Computed values

We ran harmonic transition-state theory on r2SCAN+rVV10//rev-vdW-DF2 on the conversion of H₂O* + O* into 2 OH* on the Rh(211) slab (remark: the same calculation in rev-vdW-DF2 missed its lab check on barriers; the barrier may be too low, as DFT didn't follow the whole path; a lower minimum lies just before the saddle; the slab's lower magnetic state isn't used) and found that its log10 of the forward rate constant in site⁻¹ s⁻¹ at 200 °C and unit coverages is 11.9, its log10 of the forward rate constant in site⁻¹ s⁻¹ at 300 °C and unit coverages is 11.8 and its log10 of the forward rate constant in site⁻¹ s⁻¹ at 400 °C and unit coverages is 11.6.
When cyclo[C(C(CH₂)(CH₃))CHCHC(CH₃)CHCH]* + O* → cyclo[C(C(CH)(CH₃))CHCHC(CH₃)CHCH]* + OH* on Ru(0001) is calculated with harmonic transition-state theory on rev-vdW-DF2 (remark: this method missed its lab check on barriers), the log10 of the forward rate constant in site⁻¹ s⁻¹ at 200 °C and unit coverages is -2.3, the log10 of the forward rate constant in site⁻¹ s⁻¹ at 300 °C and unit coverages is 0.5, the log10 of the forward rate constant in site⁻¹ s⁻¹ at 400 °C and unit coverages is 2.4 and the log10(k_rev/s⁻¹) at 300 °C, per site at unit coverages is 4.3.